Computed values

ωB97X-D3(BJ) predicts that gas-phase ligand exchange between Pt(CH₃)Cl(CO)₂ and Al(CH₃)₃ to form Pt(CH₃)₂(CO)₂ and Al(CH₃)₂Cl has a Δ_rS(298 K, 1 bar) of 3.0 J/(mol K) and a ΔZPVE from reactants to products of 4.4 kJ mol⁻¹.